PBEsol + Boltzmann transport with a constant relaxation time predicts that Pd2Tl [Pnma] (r2SCAN structure, axes b < a < c) (remark: the same calculation in r2SCAN missed its lab check on Hall coefficients for a constant mean free path; so anisotropic that a polycrystal's value can lie far from the mean) has an ordinary Hall effect (OHE) coefficient in a weak a-axis magnetic field at 295 K (negative for electrons) of 0.160 ×10⁻¹⁰ m³/C, an ordinary RH at 295 K (H ∥ b, low-field limit, negative if electron-like) of -1.87 ×10⁻¹⁰ m³/C, a low-field ordinary Hall coefficient RH at 295 K for B ∥ c of 3.27 ×10⁻¹⁰ m³/C and an ordinary Hall effect (OHE) coefficient averaged over orientations at 295 K (weak field, negative for electrons) of 0.518 ×10⁻¹⁰ m³/C.

r2SCAN + Boltzmann transport with a constant relaxation time predicts that KNb4O6 [P4/mmm] (r2SCAN structure) (remark: this method missed its lab check on Hall coefficients for a constant mean free path) has an ordinary Hall effect (OHE) coefficient in a weak a-axis magnetic field at 295 K (negative for electrons) of 1.16 ×10⁻¹⁰ m³/C, a low-field ordinary Hall coefficient RH at 295 K for B ∥ c of 2.98 ×10⁻¹⁰ m³/C and an ordinary Hall effect (OHE) coefficient averaged over orientations at 295 K (weak field, negative for electrons) of 1.77 ×10⁻¹⁰ m³/C.

LAK + Boltzmann transport with a constant mean free path gives orthorhombic Zr2CuSi4 [Cmcm] (r2SCAN-optimized geometry with lattice parameters c < a < b) (remark: the same calculation in r2SCAN missed its lab check; a component's sign depends on the scattering that is assumed; so anisotropic that a polycrystal's value can lie far from the mean) an ordinary Hall effect (OHE) coefficient in a weak a-axis magnetic field at 295 K (negative for electrons) of 8.56 ×10⁻¹⁰ m³/C, an ordinary RH at 295 K (H ∥ b, low-field limit, negative if electron-like) of 1.17 ×10⁻¹⁰ m³/C, a low-field ordinary Hall coefficient RH at 295 K for B ∥ c of 11.6 ×10⁻¹⁰ m³/C and an ordinary Hall effect (OHE) coefficient averaged over orientations at 295 K (weak field, negative for electrons) of 7.10 ×10⁻¹⁰ m³/C.

PBEsol + Boltzmann transport with a constant relaxation time gives Cu3AsSe4 [I-42m] (r2SCAN structure) (remark: the same calculation in r2SCAN missed its lab check on Hall coefficients for a constant mean free path; a component's sign depends on the scattering that is assumed) an ordinary Hall effect (OHE) coefficient in a weak a-axis magnetic field at 295 K (negative for electrons) of 4.78 ×10⁻¹⁰ m³/C, a low-field ordinary Hall coefficient RH at 295 K for B ∥ c of 0.559 ×10⁻¹⁰ m³/C and an ordinary Hall effect (OHE) coefficient averaged over orientations at 295 K (weak field, negative for electrons) of 3.37 ×10⁻¹⁰ m³/C.

HSE06 + Boltzmann transport with a constant relaxation time gives tetragonal ditungsten nitride [I41/amd] (structure optimized with r2SCAN) (remark: the same calculation in r2SCAN missed its lab check on Hall coefficients for a constant mean free path; the lattice has imaginary phonons at 295 K in one or more functionals) an ordinary Hall effect (OHE) coefficient in a weak a-axis magnetic field at 295 K (negative for electrons) of -2.30 ×10⁻¹⁰ m³/C, a low-field ordinary Hall coefficient RH at 295 K for B ∥ c of -1.37 ×10⁻¹⁰ m³/C and an ordinary Hall effect (OHE) coefficient averaged over orientations at 295 K (weak field, negative for electrons) of -1.99 ×10⁻¹⁰ m³/C.

LAK + Boltzmann transport with a constant relaxation time predicts that monoclinic CaPtSi [P21/c] (after r2SCAN structural relaxation, unit cell with b < a < c) (remark: the same calculation in r2SCAN missed its lab check on Hall coefficients for a constant mean free path; a component's sign depends on the scattering that is assumed) has an ordinary Hall effect (OHE) coefficient averaged over orientations at 295 K (weak field, negative for electrons) of 7.40 ×10⁻¹⁰ m³/C.

HSE06 + Boltzmann transport with a constant mean free path predicts that tetragonal YCu2Ge2 [I4/mmm] (structure optimized with r2SCAN) (remark: the same calculation in r2SCAN missed its lab check) has an ordinary Hall effect (OHE) coefficient in a weak a-axis magnetic field at 295 K (negative for electrons) of 3.91 ×10⁻¹⁰ m³/C, a low-field ordinary Hall coefficient RH at 295 K for B ∥ c of 0.915 ×10⁻¹⁰ m³/C and an ordinary Hall effect (OHE) coefficient averaged over orientations at 295 K (weak field, negative for electrons) of 2.91 ×10⁻¹⁰ m³/C.

LAK + Boltzmann transport with a constant mean free path gives LiRuSn4 [I4/mcm] (r2SCAN structure) (remark: the same calculation in r2SCAN missed its lab check; so anisotropic that a polycrystal's value can lie far from the mean) an ordinary Hall effect (OHE) coefficient in a weak a-axis magnetic field at 295 K (negative for electrons) of 6.85 ×10⁻¹⁰ m³/C, a low-field ordinary Hall coefficient RH at 295 K for B ∥ c of 16.7 ×10⁻¹⁰ m³/C and an ordinary Hall effect (OHE) coefficient averaged over orientations at 295 K (weak field, negative for electrons) of 10.1 ×10⁻¹⁰ m³/C.

HSE06 + Boltzmann transport with a constant mean free path predicts that orthorhombic Sc3OsC4 [Immm] (structure optimized with r2SCAN, axes chosen so that c > b > a) (remark: the same calculation in r2SCAN missed its lab check; the mean Hall coefficient's sign depends on the scattering that is assumed; so anisotropic that a polycrystal's value can lie far from the mean) has an ordinary Hall effect (OHE) coefficient in a weak a-axis magnetic field at 295 K (negative for electrons) of -3.51 ×10⁻¹⁰ m³/C, an ordinary RH at 295 K (H ∥ b, low-field limit, negative if electron-like) of 5.96 ×10⁻¹⁰ m³/C, a low-field ordinary Hall coefficient RH at 295 K for B ∥ c of -3.01 ×10⁻¹⁰ m³/C and an ordinary Hall effect (OHE) coefficient averaged over orientations at 295 K (weak field, negative for electrons) of -0.189 ×10⁻¹⁰ m³/C.

HSE06 + Boltzmann transport with a constant relaxation time predicts that tetragonal CaNi2Ge2 [I4/mmm] (structure optimized with r2SCAN) (remark: the same calculation in r2SCAN missed its lab check on Hall coefficients for a constant mean free path) has an ordinary Hall effect (OHE) coefficient in a weak a-axis magnetic field at 295 K (negative for electrons) of 1.22 ×10⁻¹⁰ m³/C, a low-field ordinary Hall coefficient RH at 295 K for B ∥ c of 0.588 ×10⁻¹⁰ m³/C and an ordinary Hall effect (OHE) coefficient averaged over orientations at 295 K (weak field, negative for electrons) of 1.01 ×10⁻¹⁰ m³/C.

LAK + Boltzmann transport with a constant mean free path predicts that orthorhombic TaRhGe [Pnma] (after r2SCAN structural relaxation, unit cell with b < a < c) (remark: the same calculation in r2SCAN missed its lab check; the mean Hall coefficient's sign depends on the scattering that is assumed) has an ordinary Hall effect (OHE) coefficient in a weak a-axis magnetic field at 295 K (negative for electrons) of 24.8 ×10⁻¹⁰ m³/C, an ordinary RH at 295 K (H ∥ b, low-field limit, negative if electron-like) of 26.1 ×10⁻¹⁰ m³/C, a low-field ordinary Hall coefficient RH at 295 K for B ∥ c of -5.17 ×10⁻¹⁰ m³/C and an ordinary Hall effect (OHE) coefficient averaged over orientations at 295 K (weak field, negative for electrons) of 15.2 ×10⁻¹⁰ m³/C.

r2SCAN + Boltzmann transport with a constant relaxation time predicts that cubic Ti4P3 [I-43d] (structure optimized with r2SCAN) (remark: this method missed its lab check on Hall coefficients for a constant mean free path) has an ordinary Hall coefficient for ωcτ ≪ 1 at 295 K (RH < 0 for electrons) of -2.15 ×10⁻¹⁰ m³/C.

PBEsol + Boltzmann transport with a constant mean free path predicts that ZrSi2-type LuGe2 (r2SCAN-optimized geometry with lattice parameters c < a < b) (remark: the same calculation in r2SCAN missed its lab check; so anisotropic that a polycrystal's value can lie far from the mean) has an ordinary Hall effect (OHE) coefficient in a weak a-axis magnetic field at 295 K (negative for electrons) of 1.87 ×10⁻¹⁰ m³/C, an ordinary RH at 295 K (H ∥ b, low-field limit, negative if electron-like) of 0.857 ×10⁻¹⁰ m³/C, a low-field ordinary Hall coefficient RH at 295 K for B ∥ c of 4.76 ×10⁻¹⁰ m³/C and an ordinary Hall effect (OHE) coefficient averaged over orientations at 295 K (weak field, negative for electrons) of 2.50 ×10⁻¹⁰ m³/C.

r2SCAN + Boltzmann transport with a constant relaxation time gives cubic Lu3SnC [Pm-3m] (structure optimized with r2SCAN) (remark: this method missed its lab check on Hall coefficients for a constant mean free path) an ordinary Hall coefficient for ωcτ ≪ 1 at 295 K (RH < 0 for electrons) of -6.95 ×10⁻¹⁰ m³/C.

r2SCAN+SOC + Boltzmann transport with a constant relaxation time gives tetragonal TiGeSb [P4/nmm] (structure optimized with r2SCAN) (remark: the same calculation in r2SCAN missed its lab check on Hall coefficients for a constant mean free path; a component's sign depends on the scattering that is assumed; so anisotropic that a polycrystal's value can lie far from the mean) an ordinary Hall effect (OHE) coefficient in a weak a-axis magnetic field at 295 K (negative for electrons) of -1.38 ×10⁻¹⁰ m³/C, a low-field ordinary Hall coefficient RH at 295 K for B ∥ c of 2.47 ×10⁻¹⁰ m³/C and an ordinary Hall effect (OHE) coefficient averaged over orientations at 295 K (weak field, negative for electrons) of -0.097 ×10⁻¹⁰ m³/C.

PBEsol + Boltzmann transport with electron-phonon scattering predicts that L21 Ni2ScAl (remark: the same calculation in r2SCAN missed its lab check on Hall coefficients for a constant mean free path) has an ordinary Hall coefficient for ωcτ ≪ 1 at 295 K (RH < 0 for electrons) of 1.41 ×10⁻¹⁰ m³/C and a Hall mobility limited by electron-phonon scattering at T = 295 K of 11 cm² V⁻¹ s⁻¹.

PBEsol + Boltzmann transport with a constant mean free path gives orthorhombic La3B2N4 [Immm] (structure optimized with r2SCAN, axes chosen so that c > b > a) (remark: the same calculation in r2SCAN missed its lab check; a component's sign depends on the scattering that is assumed; so anisotropic that a polycrystal's value can lie far from the mean) an ordinary Hall effect (OHE) coefficient in a weak a-axis magnetic field at 295 K (negative for electrons) of -17.0 ×10⁻¹⁰ m³/C, an ordinary RH at 295 K (H ∥ b, low-field limit, negative if electron-like) of 8.04 ×10⁻¹⁰ m³/C, a low-field ordinary Hall coefficient RH at 295 K for B ∥ c of 3.91 ×10⁻¹⁰ m³/C and an ordinary Hall effect (OHE) coefficient averaged over orientations at 295 K (weak field, negative for electrons) of -1.67 ×10⁻¹⁰ m³/C.

HSE06 + Boltzmann transport with a constant relaxation time gives cubic SrTl [Pm-3m] (structure optimized with r2SCAN) (remark: the same calculation in r2SCAN missed its lab check on Hall coefficients for a constant mean free path) an ordinary Hall coefficient for ωcτ ≪ 1 at 295 K (RH < 0 for electrons) of 0.820 ×10⁻¹⁰ m³/C.

r2SCAN+SOC + Boltzmann transport with a constant mean free path predicts that orthorhombic Ta3B4 [Immm] (structure optimized with r2SCAN, axes chosen so that c > b > a) (remark: the same calculation in r2SCAN missed its lab check; a component's sign depends on the scattering that is assumed) has an ordinary Hall effect (OHE) coefficient in a weak a-axis magnetic field at 295 K (negative for electrons) of -2.13 ×10⁻¹⁰ m³/C, an ordinary RH at 295 K (H ∥ b, low-field limit, negative if electron-like) of -0.104 ×10⁻¹⁰ m³/C, a low-field ordinary Hall coefficient RH at 295 K for B ∥ c of -1.56 ×10⁻¹⁰ m³/C and an ordinary Hall effect (OHE) coefficient averaged over orientations at 295 K (weak field, negative for electrons) of -1.26 ×10⁻¹⁰ m³/C.

PBEsol + Boltzmann transport with a constant relaxation time predicts that LiRh3 [Imm2] (r2SCAN structure, axes a < c < b) (remark: the same calculation in r2SCAN missed its lab check on Hall coefficients for a constant mean free path; so anisotropic that a polycrystal's value can lie far from the mean) has an ordinary Hall effect (OHE) coefficient in a weak a-axis magnetic field at 295 K (negative for electrons) of 0.910 ×10⁻¹⁰ m³/C, an ordinary RH at 295 K (H ∥ b, low-field limit, negative if electron-like) of 0.859 ×10⁻¹⁰ m³/C, a low-field ordinary Hall coefficient RH at 295 K for B ∥ c of 1.35 ×10⁻¹⁰ m³/C and an ordinary Hall effect (OHE) coefficient averaged over orientations at 295 K (weak field, negative for electrons) of 1.04 ×10⁻¹⁰ m³/C.

LAK + Boltzmann transport with a constant relaxation time predicts that tetragonal Li4RhH4 [I4/m] (structure optimized with r2SCAN) (remark: the same calculation in r2SCAN missed its lab check on Hall coefficients for a constant mean free path; a component's sign depends on the scattering that is assumed) has an ordinary Hall effect (OHE) coefficient in a weak a-axis magnetic field at 295 K (negative for electrons) of 0.405 ×10⁻¹⁰ m³/C, a low-field ordinary Hall coefficient RH at 295 K for B ∥ c of -7.97 ×10⁻¹⁰ m³/C and an ordinary Hall effect (OHE) coefficient averaged over orientations at 295 K (weak field, negative for electrons) of -2.39 ×10⁻¹⁰ m³/C.

HSE06 + Boltzmann transport with a constant mean free path gives cubic Laves phase HfNi2 (structure optimized with r2SCAN) (remark: the same calculation in r2SCAN missed its lab check; the mean Hall coefficient's sign depends on the scattering that is assumed) an ordinary Hall coefficient for ωcτ ≪ 1 at 295 K (RH < 0 for electrons) of 3.79 ×10⁻¹⁰ m³/C.

LAK + Boltzmann transport with a constant relaxation time predicts that LiMgAuSn [F-43m] (r2SCAN structure) (remark: the same calculation in r2SCAN missed its lab check on Hall coefficients for a constant mean free path; the lattice has imaginary phonons at 295 K in one or more functionals) has an ordinary Hall coefficient for ωcτ ≪ 1 at 295 K (RH < 0 for electrons) of 14.8 ×10⁻¹⁰ m³/C.

r2SCAN+SOC + Boltzmann transport with a constant relaxation time predicts that hexagonal TlMo3Te3 [P63/m] (structure optimized with r2SCAN) (remark: the same calculation in r2SCAN missed its lab check on Hall coefficients for a constant mean free path; without dispersion, so weakly bound layers or chains may lie too far apart; its Fermi surface is small, so slight doping could change this greatly; a component's sign depends on the scattering that is assumed; so anisotropic that a polycrystal's value can lie far from the mean; numerically unsure, as it hardly conducts in one direction) has an ordinary Hall effect (OHE) coefficient in a weak a-axis magnetic field at 295 K (negative for electrons) of -46.2 ×10⁻¹⁰ m³/C, a low-field ordinary Hall coefficient RH at 295 K for B ∥ c of -1130 ×10⁻¹⁰ m³/C and an ordinary Hall effect (OHE) coefficient averaged over orientations at 295 K (weak field, negative for electrons) of -408 ×10⁻¹⁰ m³/C.

PBEsol + Boltzmann transport with a constant relaxation time predicts that orthorhombic TiSnSb [Fddd] (structure optimized with r2SCAN, axes chosen so that c > b > a) (remark: the same calculation in r2SCAN missed its lab check on Hall coefficients for a constant mean free path; the mean Hall coefficient's sign depends on the scattering that is assumed) has an ordinary Hall effect (OHE) coefficient in a weak a-axis magnetic field at 295 K (negative for electrons) of -1.65 ×10⁻¹⁰ m³/C, an ordinary RH at 295 K (H ∥ b, low-field limit, negative if electron-like) of -9.27 ×10⁻¹⁰ m³/C, a low-field ordinary Hall coefficient RH at 295 K for B ∥ c of -3.18 ×10⁻¹⁰ m³/C and an ordinary Hall effect (OHE) coefficient averaged over orientations at 295 K (weak field, negative for electrons) of -4.70 ×10⁻¹⁰ m³/C.

HSE06 + Boltzmann transport with a constant mean free path gives hexagonal LaAu2 [P6/mmm] (structure optimized with r2SCAN) (remark: the same calculation in r2SCAN missed its lab check; the lattice has imaginary phonons at 295 K in one or more functionals) an ordinary Hall effect (OHE) coefficient in a weak a-axis magnetic field at 295 K (negative for electrons) of 0.929 ×10⁻¹⁰ m³/C, a low-field ordinary Hall coefficient RH at 295 K for B ∥ c of 0.377 ×10⁻¹⁰ m³/C and an ordinary Hall effect (OHE) coefficient averaged over orientations at 295 K (weak field, negative for electrons) of 0.745 ×10⁻¹⁰ m³/C.

PBEsol + Boltzmann transport with a constant relaxation time predicts that tetragonal Pd5SnSi [P4/mmm] (structure optimized with r2SCAN) (remark: the same calculation in r2SCAN missed its lab check on Hall coefficients for a constant mean free path) has an ordinary Hall effect (OHE) coefficient in a weak a-axis magnetic field at 295 K (negative for electrons) of 7.05 ×10⁻¹⁰ m³/C, a low-field ordinary Hall coefficient RH at 295 K for B ∥ c of 2.15 ×10⁻¹⁰ m³/C and an ordinary Hall effect (OHE) coefficient averaged over orientations at 295 K (weak field, negative for electrons) of 5.42 ×10⁻¹⁰ m³/C.

HSE06 + Boltzmann transport with a constant mean free path predicts that ScRh3B [Pm-3m] (r2SCAN structure) (remark: the same calculation in r2SCAN missed its lab check) has an ordinary Hall coefficient for ωcτ ≪ 1 at 295 K (RH < 0 for electrons) of 0.769 ×10⁻¹⁰ m³/C.

PBEsol + Boltzmann transport with a constant mean free path predicts that SrAuCd [Pnma] (r2SCAN structure, axes b < a < c) (remark: the same calculation in r2SCAN missed its lab check) has an ordinary Hall effect (OHE) coefficient in a weak a-axis magnetic field at 295 K (negative for electrons) of 4.40 ×10⁻¹⁰ m³/C, an ordinary RH at 295 K (H ∥ b, low-field limit, negative if electron-like) of -2.17 ×10⁻¹⁰ m³/C, a low-field ordinary Hall coefficient RH at 295 K for B ∥ c of 2.59 ×10⁻¹⁰ m³/C and an ordinary Hall effect (OHE) coefficient averaged over orientations at 295 K (weak field, negative for electrons) of 1.60 ×10⁻¹⁰ m³/C.

HSE06 + Boltzmann transport with a constant mean free path gives tetragonal diplatinum silicide [I4/mmm] (structure optimized with r2SCAN) (remark: the same calculation in r2SCAN missed its lab check; the mean Hall coefficient's sign depends on the scattering that is assumed; so anisotropic that a polycrystal's value can lie far from the mean) an ordinary Hall effect (OHE) coefficient in a weak a-axis magnetic field at 295 K (negative for electrons) of -0.306 ×10⁻¹⁰ m³/C, a low-field ordinary Hall coefficient RH at 295 K for B ∥ c of 0.871 ×10⁻¹⁰ m³/C and an ordinary Hall effect (OHE) coefficient averaged over orientations at 295 K (weak field, negative for electrons) of 0.086 ×10⁻¹⁰ m³/C.

r2SCAN+SOC + Boltzmann transport with a constant mean free path gives YTe3 [Cmcm] (r2SCAN structure, axes a < c < b) (remark: the same calculation in r2SCAN missed its lab check; without dispersion, so weakly bound layers or chains may lie too far apart; so anisotropic that a polycrystal's value can lie far from the mean; numerically unsure, as it hardly conducts in one direction) an ordinary Hall effect (OHE) coefficient in a weak a-axis magnetic field at 295 K (negative for electrons) of -4.03 ×10⁻¹⁰ m³/C, an ordinary RH at 295 K (H ∥ b, low-field limit, negative if electron-like) of 0.027 ×10⁻¹⁰ m³/C, a low-field ordinary Hall coefficient RH at 295 K for B ∥ c of -12.9 ×10⁻¹⁰ m³/C and an ordinary Hall effect (OHE) coefficient averaged over orientations at 295 K (weak field, negative for electrons) of -5.63 ×10⁻¹⁰ m³/C.

r2SCAN + Boltzmann transport with a constant relaxation time gives hexagonal WC [P-6m2] (r2SCAN structure) (remark: this method missed its lab check on Hall coefficients for a constant mean free path) an ordinary Hall effect (OHE) coefficient in a weak a-axis magnetic field at 295 K (negative for electrons) of 13.5 ×10⁻¹⁰ m³/C, a low-field ordinary Hall coefficient RH at 295 K for B ∥ c of 16.4 ×10⁻¹⁰ m³/C and an ordinary Hall effect (OHE) coefficient averaged over orientations at 295 K (weak field, negative for electrons) of 14.5 ×10⁻¹⁰ m³/C.